crystal  space group  case  functional  remark  result
wurtzite GaN  P63mc  Ru on Ga's site, charge -1, spin 2, about Cs symmetry, nucleus: Ga with 4 N at 1.90 to 1.97 Å, 3.16 Å from the atom with the most spin, mean of 2 alike  r²SCAN on HSE06 geometries  the ground state is unsure  nuclear quadrupole coupling constant (NQCC) of gallium-69 -12.3 MHz; Voronoi spin population of the atom 0.010 electrons
SrF₂  Fm3̄m, #225  fluorite-type structure, in tension along [110], other stresses relaxed  DFT (r2SCAN)  on a k-mesh that may miss the band edges; past the first instability in r2SCAN  theoretical energy gap Eg at tensile strain ε = 15% 6.93 eV; theoretical energy gap Eg at tensile strain ε = 17.5% 6.81 eV; theoretical energy gap Eg at tensile strain ε = 20% 6.71 eV; theoretical energy gap Eg at tensile strain ε = 22.5% 6.59 eV; theoretical energy gap Eg at tensile strain ε = 25% 6.49 eV; theoretical energy gap Eg at tensile strain ε = 27.5% 6.40 eV
the reaction Co(acac)2(g) + 2 SiH2I2(g) → CoSi2(s) + 3/2 CH3CCC(CH3)O(g) + 5/2 CO(g) + 5/2 H2(g) + 4 HI(g)  -  acac: acetylacetonate  RPBE//rev-vdW-DF2  this method missed its lab check, putting depositions too far uphill  ΔE_elec of reaction 6.77 eV; free energy of reaction, ΔGr, at 200 °C and a partial pressure of 1 bar for each gas 0.56 eV; free energy of reaction, ΔGr, at 300 °C and a partial pressure of 1 bar for each gas -0.53 eV; free energy of reaction, ΔGr, at 400 °C and a partial pressure of 1 bar for each gas -1.63 eV
adsorbate-free Ir (111) facet  -  C atom (in C5H7O2; bonded to O and 2 C; one of 2 alike) of the adsorbed product of the step Cu(acac)2 → Cu(acac)* + acac*, coverage 0.98 per nm²  PBEsol ΔSCF on r²SCAN+rVV10 geometries  not checked against measurements; the product may have lower forms  XPS chemical shift of C 1s vs. C bonded to 4 H in CH₄(g) (adsorbate-free surface work function added) 0.42 eV
wz-AlN:Zn,Hf with 16.7% Zn and 16.7% Hf as percentages of all cation sites  -  (0001) film at +2% biaxial strain, one quasi-random Al32Zn8Hf8N48 cell, uniform polarization reversal through the layered hexagonal structure  DFT (r2SCAN)  not checked against measurements  polarization reversal barrier 207.1 meV per formula unit; ΔE(reversed − initial), same dopant site occupancy -7.2 meV per formula unit; ½ΔP on switching, c-axis component 109.3 μC/cm²
second transition state in the aqueous cleavage of the Si-O bond of SiF3-OSi(OH)3 (a cluster model of SiO2) by water (helped by F⁻)  -  3 further explicit waters, etchant at 1 mol/L, associative path; at this point: Si-O forms  ωB97M-V/SMD//B3LYP-D4  -  Si–O(leaving group) Wiberg bond index 0.66; intrinsic atomic orbital (IAO) charge on the Si center 2.01 e; leaving-oxygen IAO charge -1.03 e; Wiberg bond index of the forming Si–O bond 0.04
reaction Ni(CH2CHCH2)2* → Ni(CH2CHCH2)(CH2CCH2)* + H* on Ni-terminated δ-Ni2Si(100) (axes b < a < c) precovered with 7.6 H per nm²  -  1.05 nm² cell  harmonic transition-state theory on RPBE//rev-vdW-DF2  the layer rearranges into a higher form than its reference, and a lower one may exist; the barrier may be too low, as DFT didn't follow the whole path; may be too fast, as any rise to the separated fragments isn't counted  log10 of the forward rate constant in s⁻¹ at 200 °C 2.6; log10 of the forward rate constant in s⁻¹ at 300 °C 4.4; log10 of the forward rate constant in s⁻¹ at 400 °C 5.7; log10 of the reactive uptake coefficient at 300 °C, excluding site blocking by the layer -8.2
gaseous W(CO)5(CNMe)  -  name: pentacarbonyl(methyl isocyanide)tungsten  binary-encounter-Bethe (BEB) theory on G0W0 levels//ωB97X-D3(BJ)  not checked against measurements  electron-impact total ionization cross section (TICS) at 8 eV 0.295 Å²; electron-impact total ionization cross section (TICS) at 10 eV 1.61 Å²; electron-impact total ionization cross section (TICS) at 12 eV 2.79 Å²; electron-impact total ionization cross section (TICS) at 15 eV 4.68 Å²; electron-impact total ionization cross section (TICS) at 20 eV 10.2 Å²; electron-impact total ionization cross section (TICS) at 30 eV 18.8 Å²
hydroxylated (101) face of α-cristobalite SiO₂ with 4.9 OH nm⁻² present as single silanols  -  band of the symmetric N-C stretch of CH3 bonded to N (3 modes per cell) at the reacting site after the step O-SiMe3* + Sn(NMe2)4 → O-Sn(NMe2)3* + SiMe3(NMe2) (earlier: SiMe3(NMe2) binds at O-H and loses NMe2 as HNMe2), 1.6 nm² cell  r²SCAN+rVV10  such values missed their lab check in r2SCAN+rVV10; the product may have lower forms  lowest harmonic frequency in the band 922 cm^-1; highest harmonic frequency in the band 954 cm^-1; harmonic vibrational wavenumber for light polarised along the surface normal 933 cm^-1; band position (harmonic, electric vector parallel to the surface) 941 cm^-1
1T-ZrS₂ (monolayer, free-standing), defect: N adatom  -  -  r²SCAN+rVV10+SOC  the same atoms are lower as another defect; such values missed their lab check  (+/0) level relative to the valence band maximum 0.40 eV; (+/0) level's depth below the conduction band minimum 1.09 eV; vacuum-aligned ε(+1/0) -6.35 eV; (0/-) level relative to the valence band maximum 1.17 eV; (0/-) level's depth below the conduction band minimum 0.33 eV; vacuum-aligned ε(0/-1) -5.59 eV
O-doped AlN (P63mc, 1.39% of N sites substituted, 6.7×10²⁰ cm⁻³)  -  periodic array of neutral dopants, at the undoped r2SCAN lattice, no spin-orbit coupling  DFT (r2SCAN)  the same calculation in HSE06 missed its lab check; the sampled k-points may miss some valleys  upward shift of the absorption onset energy (pristine host, same electron density, uniform neutralising background) 0.804 eV; optical mass of the pristine host at the same free-electron density with compensating jellium 0.451 mₑ; Drude plasma frequency of the pristine host with the same electron concentration and a uniform compensating background 1.43 eV
amorphous In-Ga-Zn-O (In:Ga:Zn = 1:2:1)  -  defect-free, quenched sample 6  r²SCAN ΔSCF  such values missed their lab check; a learned potential made the glass  change in the site-averaged binding-energy spacing ΔEB(O 1s − In 3d) on going from crystalline In₂O₃ to the sample 0.20 eV; shift in mean XPS binding energy difference (O 1s − Ga 2p), referenced to crystalline β-phase Ga₂O₃ -0.28 eV; change in the site-averaged binding-energy spacing ΔEB(O 1s − Zn 2p) on going from crystalline ZnO to the sample -0.33 eV
WC  P-6m2  dissolved In, rich limits set by the pure elements or spontaneous vacancies, ignoring other compounds  optB86b-vdW on r²SCAN geometries  not checked against measurements  equilibrium activation energy for diffusion by the interstitial mechanism, relative to its most stable site (W-rich limit) 9.91 eV; equilibrium activation energy for diffusion by the interstitial mechanism, relative to its most stable site (C-rich limit) 10.40 eV
4H-SiC  P6₃mc, #186  F incorporated on the C sublattice adjacent to vanadium incorporated on the Si sublattice, 4H polytype, charge -1, spin 3/2, on the hexagonal site of Si and the quasi-cubic site of C, about Cs symmetry, nucleus: Si with 4 C at 1.84 to 1.91 Å, 3.08 Å from the atom with the most spin, mean of 2 alike  hybrid DFT (HSE06)  the isotropic part lacks core polarization  weakest principal silicon-29 hyperfine coupling -12.8 MHz; middle principal silicon-29 HFC value by magnitude -13.4 MHz; ²⁹Si A-tensor eigenvalue of greatest magnitude -14.3 MHz
rutile TiO₂  P4₂/mnm, #136  Mo_Ti, net spin 2 μB at charge 0 and 3 μB at charge -1, in a metastable form at charge 0  DD-r²SCAN + one-dimensional multiphonon theory with HSE06 coupling  the carrier changes its orbital on the way; depends on the cell's size; from an extrapolated curve; other routes probably dominate; such values missed their lab check badly, and real capture can be far faster  σn(T = 300 K) for direct multiphonon capture of an electron at a defect of charge 0 1.3e-17 cm²
the reaction SiHN(CH3)2* → SiN(CH3)2* + H* on Mo/Si-terminated tetragonal MoSi2(110)  -  -  harmonic transition-state theory on optB88-vdW//rev-vdW-DF2  the same calculation in rev-vdW-DF2 missed its lab check on barriers  log10 of the forward rate constant in s⁻¹ at 200 °C 13.0; log10 of the forward rate constant in s⁻¹ at 300 °C 13.1; log10 of the forward rate constant in s⁻¹ at 400 °C 13.1; log10 of the reverse reaction rate per site in s⁻¹ at unit coverages and 300 °C 12.9
amorphous ternary oxide containing gallium and zinc in a mole ratio of 1 to 1  -  Ga atom (bonded to 4 O; 2.40 Å from the defect) at interstitial H (charge +1; as a hydroxyl; nearest metals Ga at 2.4 Å, Zn at 2.6 Å, Zn at 2.9 Å, Ga at 3.2 Å and Zn at 3.2 Å)  LAK on r²SCAN geometries  such values missed their lab check; a learned potential made the glass; includes a lasting rearrangement of the glass  ⁷¹Ga NMR quadrupolar coupling parameter C_Q -16.2 MHz
zero-bias MIM junction of FE HfO₂(001) (Pca2_1) with Mo(110) on both sides  -  8 cation planes thick, bcc Mo strained to fit the film, abrupt single-domain model, polarization counted from cubic fluorite, with 1/2 H added for each outermost cation at its top interface  RPBE on r²SCAN+rVV10 geometries  not checked against measurements; such voltages were far off in lab checks, mostly with the wrong sign  built-in potential at zero displacement field (top minus bottom electron barrier) -0.10 V
the reaction Ni(CH2CHCH2)(Cp)* → Ni(CH2CHCH2)* + (Cp)* on Si-terminated NiSi2(111) precovered with 5.2 CH3 per nm²  -  1.15 nm² cell  RPBE//rev-vdW-DF2  DFT didn't follow the whole path; the clean surface's value is doubtful; it binds differently on the clean surface  ΔΔE_TS (covered − clean, each vs. gas phase) 1.87 eV
the reaction NH2* → NH* + H* on Si/Ti-terminated Ti5Si3(0001)  -  -  RPBE//rev-vdW-DF2  not checked against measurements; the program warned about an electronic state  energy of reaction with all species adsorbed separately -1.63 eV
reaction Al(iPr-amd)Cl2* → AlCl2* + iPr-amd* on Al/Cu-terminated θ-CuAl2(101)  -  iPr-amd: N,N'-diisopropylacetamidinate  RPBE//rev-vdW-DF2  the reactant is unbound in this method, so this means little  activation energy from the adsorbed reactant 1.17 eV
gas-phase ligand exchange Pt(CH3)3Cp + Al(CH3)3 → Pt(CH3)4 + Al(CH3)2Cp  -  -  ωB97M-V//ωB97X-D3(BJ)  not checked against measurements; the saddle lies below the separated products  ΔH‡ (298 K, singlet path, vs. separated reactants) 48.6 kJ mol⁻¹
hydroxylated monoclinic HfO2(-111), with 2.3 terminal OH and 2.3 bridging OH per nm²  -  Ta atom (bonded to 5 F, and to 2 O of the surface) of intact adsorbed TaF5, coverage 0.76 per nm²  PBEsol ΔSCF on r²SCAN+rVV10 geometries  not checked against measurements; partly dissociated, with a bond stretched by over 18%; a bond of the surface opens; less sure for a transition metal in a compound  ΔBE(Ta 4f7/2) vs. gas-phase TaF₅ (reference Ta bonded to 5 F) -3.18 eV
amorphous Ga-Zn oxide (Ga:Zn = 5:1)  -  Ga atom (bonded to 5 O; 3.36 Å from the defect) at an O vacancy holding one H (charge -1; as H on metal; the missing O was bonded to 3 Ga and 1 Zn; nearest metals Ga at 1.6 Å, Ga at 1.7 Å, Ga at 2.3 Å, Zn at 2.6 Å and Ga at 3.4 Å)  LAK on r²SCAN geometries  such values missed their lab check; a learned potential made the glass; metals trap two of the electrons  ⁷¹Ga NMR quadrupolar coupling parameter C_Q -10.9 MHz
theta-Al₂O₃  C2/m, #12  F_O–F_O center, charge -1, spin 1/2, on the O site with 3 Al at a mean 1.83 Å and the O site with 3 Al at a mean 1.79 Å, about C1 symmetry, nucleus: Al with 3 O at 1.79 to 1.85 Å and 1 Al at 2.46 Å, 2.46 Å from the atom with the most spin  PBEsol on HSE06 geometries  -  ²⁷Al quadrupolar coupling constant 12.4 MHz; Voronoi spin population of the atom 0.162 electrons
amorphous ternary oxide containing gallium and zinc in a mole ratio of 1 to 2  -  O atom (bonded to 4 Zn; 3.66 Å from the defect) at an O vacancy holding two H (charge +2; as one H on metal and a hydroxyl; the missing O was bonded to 1 Ga and 3 Zn; nearest metals Zn at 1.7 Å, Zn at 2.0 Å, Zn at 2.9 Å, Ga at 3.0 Å and Zn at 3.1 Å)  DFT (r2SCAN)  not checked against measurements; a learned potential made the glass; includes a lasting rearrangement of the glass; without the cell's charged background, about 0.2 eV higher per unit of positive charge; with the core hole its sign may differ  initial-state oxygen 1s core-electron binding energy minus its mean value in the film without defects -0.30 eV; initial-state chemical shift of the O 1s XPS binding energy from the same atom's defect-free value 0.04 eV
Cl₂ adsorbed at the bare TiN(111) surface terminated by Ti atoms  -  coverage 1.08 per nm², reacted: split into 2 × Cl (on Ti), 1 Cl-Cl bond opened  vdW-DF2  -  shortest bond length between an Cl atom of the adsorbate and an Ti atom of the surface 2.56 Å
added Sr atom in a-Si₂N₂O  -  charge +1, Fermi level at mid-gap, mean over cells' lowest sites  DFT (r2SCAN)  not checked against measurements; a learned potential made the glass; charge or spin leaves the guest in some cells; the guest binds to a flaw of the glass in some cells  solution energy with respect to elemental bulk Sr -1.72 eV; dissolution energy with respect to a free Sr atom -3.55 eV
otherwise H-covered Si(110)  -  gain peak (mostly the umbrella of CH3 bonded to Si) in the infrared difference spectrum (after less before, reacting groups only, field normal to the surface, 20 cm-1 line width) of the step SiH3CH3(g) → SiH2CH3* + H* (at two bonded surface atoms (bare Ge and bare Ge)), 1.3 nm² cell  r²SCAN+rVV10  the product may have lower forms  harmonic vibrational wavenumber ν̃ 1266 cm^-1
amorphous ternary oxide containing indium and gallium in a mole ratio of 1 to 2  -  O atom (bonded to 1 In and 2 Ga; 3.67 Å from the defect) at an O vacancy (charge +2; the missing O was bonded to 3 Ga; nearest metals Ga at 1.8 Å, Ga at 2.1 Å, Ga at 2.8 Å, In at 3.1 Å and Ga at 3.5 Å)  LAK on r²SCAN geometries  such values missed their lab check; a learned potential made the glass  NQCC C_Q for ¹⁷O 4.45 MHz
cubic Sc₂O₃  Ia3̄, #206  V_Sc–Hᵢ center, charge -2, C1 symmetry, local vibrational mode: the 3rd highest of 3, a bend or wag of H across its bond to O  PBEsol at r²SCAN's lattice  -  ω_harm 781 cm^-1
VN/Al₀.₈₆Sc₀.₁₄N/VN stack in short circuit ((0001)-oriented wurtzite film, N-terminated (111) electrodes)  -  8 cation planes thick, ordered alloy with zigzag chains of the rarer cation, rock-salt VN strained to fit the film, abrupt single-domain model, at the interface that the polarization points toward  r²SCAN+rVV10  not checked against measurements; an electrode reconstructed  areal density of Al(film)–N(electrode) contacts 9.9 per nm²; minimum d(Al–N) across the interface (film Al, electrode N) 1.93 Å; average length of interfacial contacts between Al atoms of the film and N atoms of the electrode 2.01 Å; areal density of Sc(film)–N(electrode) contacts 4.9 per nm²; minimum d(Sc–N) across the interface (film Sc, electrode N) 2.37 Å; average length of interfacial contacts between Sc atoms of the film and N atoms of the electrode 2.38 Å